## trimethylsilylated amorphous SiO2 (2.1 OSiMe3 nm⁻², 2.1 OH nm⁻²), band of the Si-O stretch of OH bonded to Si (mixed with the bend of OH bonded to Si; motion of the slab's own bonds; one mode per cell), 1.5 nm² surface cell
r2SCAN+rVV10 results
remark: not checked against measurements; one small patch, and a learned potential made the glass
IR band intensity per simulation cell (electric field along the surface normal): 2.2 km/mol

## dimerized Si(100)-(2×1) slab with one Si–NH2 and one Si–H bond per dimer (all Si–NH2 on the same side of the row), band of the bend of SiH bonded to three Si (8 modes per cell), 1.2 nm² surface cell
DFT-PBEsol results
remark: not checked against measurements
IR band intensity per simulation cell (electric field along the surface normal): 0.5 km/mol

## AlN(10-10), with one NH2 on each top Al and one H on each top N, band of the symmetric N-H stretch of weakly hydrogen-bonded NH2 bonded to Al (3 modes per cell) at the reacting site before the step N-H* + Hf(NEtMe)4 → N-Hf(NEtMe)3* + HNEtMe, 0.9 nm² cell
rev-vdW-DF2 results
remark: not checked against measurements
IR band intensity per simulation cell (electric field along the surface normal): 0.5 km/mol

## (0001)-oriented β-Si3N4 with 6.0 NH2 and 6.0 NH surface species per nm², band of the rock of CH3 bonded to Si (mixed with the antisymmetric Si-C stretch of CH3 bonded to Si; the 4th highest in wavenumber of 4 such; one mode per cell) at the reacting site after the step N-H* + SiMe3(NMe2) → N-SiMe2(NMe2)* + CH4, 1.5 nm² surface cell
DFT-PBEsol results
remark: not checked against measurements; the product may have lower forms
IR band intensity per simulation cell (electric field along the surface normal): 0.0 km/mol

## bare (0001)-oriented Ru, band of the in-plane vibration of H bonded to three Ru (the lower in wavenumber of 2 such; one mode per cell) at the reacting site after the step NH3 → NH2* + H* (NH3 dissociates at a bond to H), 1.0 nm² surface cell
r2SCAN+rVV10 results
remark: not checked against measurements; the product may have lower forms
IR band intensity per simulation cell (electric field along the surface normal): 0.1 km/mol

## hydroxylated (-111)-oriented monoclinic HfO2 surface with 2.3 × 10¹⁴ terminal and 2.3 × 10¹⁴ bridging OH per cm², band of the antisymmetric Hf-O stretch of OH bonded to two Hf (mixed with the skeletal bend at Hf bonded to seven O; one mode per cell) at the reacting site after the step O-H* + HfI4 → O-HfI3* + HI, 1.3 nm² surface cell
r2SCAN+rVV10 results
remark: not checked against measurements; the product may have lower forms; less sure, as it couples to atoms that were held
IR band intensity per simulation cell (electric field along the surface normal): 0.1 km/mol